Computed values

GeSi3O8 (P312); MACE-MPA-0 (machine-learned potential); energy relative to the P3 ordering: -0.590 meV per atom